Simulation summary

Within r²SCAN, Zr2NiN [Cmcm] is found to have a bare conduction-electron plasma energy E<sub>p</sub> of 4.50 eV, a minimum unscreened plasma energy over polarizations of 2.08 eV, a lowest-energy plasmon of 15.53 eV, a localised surface plasmon Q factor (−ε<sub>1</sub>/ε<sub>2</sub>) for 633 nm light of 0.15, a solar absorptance α<sub>s</sub> (opaque) of 41 % and a visible transmittance T<sub>vis</sub> at a film thickness of 10 nm of 27 %.

Within r²SCAN+U, orthorhombic Rb2LiCoO4 [#70] is found to have a valence-band separation E<sub>v1</sub> − E<sub>v2</sub> within the VBM spin channel of 0.00 eV.

Within r²SCAN+U, Li<sub>6</sub>PuO<sub>6</sub> [R-3m] is found to have a calculated min. direct gap of 1.43 eV and a calculated band gap with SOC of 1.13 eV.

Sc3Pd4Al2 [P-3m1] was studied in r²SCAN, where its imaginary dielectric function ε<sub>2</sub> (interband only) at 3 eV equals 10 and its imaginary dielectric function ε<sub>2</sub> (interband only) at 5 eV equals 7.6.